Computed values

Calculations on rhombohedral Cr1 Cu3 Li4 O8 (R$\bar{3}$m, No. 166) with r2SCAN shifted to the HSE06 gap yield a direct-transition absorption coefficient α(589 nm) of 28 per μm.
Calculations on hole transport in rhombohedral B1 Br2 K1 O3 Zn2 (R32, No. 155) with HSE06 + spin-orbit coupling yield a max. power factor/τ (T = 300 K) of 3.8 ×10¹⁰ W/(m K² s), a max. power factor/τ (T = 600 K) of 8.2 ×10¹⁰ W/(m K² s) and a max. power factor/τ (T = 900 K) of 10 ×10¹⁰ W/(m K² s).